{"formula": "cubic Na₁₃Mg₄(CO₃)₈Cl₅", "sg": "F23, no. 196", "xc": "r2SCAN meta-GGA", "ρ_calc [g cm⁻³]": 2.53, "decomposition energy (negative if stable) [meV/atom]": 11, "atomisation energy per atom [eV/atom]": 4.94}
{"formula": "YHO", "sg": "Pnma", "xc": "r²SCAN+rVV10", "ρ_calc [g cm⁻³]": 4.73, "decomposition energy (negative if stable) [meV/atom]": -30, "atomisation energy per atom [eV/atom]": 5.71}
{"formula": "tetragonal PdIn₂Sn₂", "sg": "P4bm, no. 100", "xc": "r2SCAN meta-GGA", "ρ_calc [g cm⁻³]": 7.88, "decomposition energy (negative if stable) [meV/atom]": 82, "atomisation energy per atom [eV/atom]": 3.30, "DOS at EF [per eV per atom]": 0.47}
{"formula": "rhombohedral KPtCd₄As₂", "sg": "R3̄m, no. 166", "xc": "r2SCAN meta-GGA", "ρ_calc [g cm⁻³]": 6.79, "decomposition energy (negative if stable) [meV/atom]": 49, "atomisation energy per atom [eV/atom]": 2.44, "DOS at EF [per eV per atom]": 0.18}